Calculated properties

Compound  System  Functional  Remark  Wave number (harmonic) [cm^-1]
(0001)-oriented β-Si₃N₄ with 6.0 NH₂ and 6.0 NH surface species per nm²  band of the N-H stretch of NH bonded to two Si (one mode per cell) at the reacting site after the step N-H* + MoCl5 → N-MoCl4* + HCl, supercell cross-section 1.5 nm²  DFT-PBEsol  such values missed their lab check in r2SCAN+rVV10; the product may have lower forms  3367